r²SCAN+DMFT at 600 K, paramagnetic predicts that monoclinic CuO (#15) (double counting: following, bands: r2scan, kelvin: 600) has a maximum persistent local moment μ_loc (one Cartesian component, paramagnetic DMFT) of 0.82 μB.